Crystal	Symmetry	Case	Theory	D(E) averaged from about 0.2 eV below to about 0.2 eV above EF [states/eV per atom]
PtNiGe₂	P2₁/m	(001) biaxial strain, ε = +1.5%	LDA	0.337
KPtS₆I	P312	(101̄0) biaxial strain, ε = -0.75%	PBE	0.819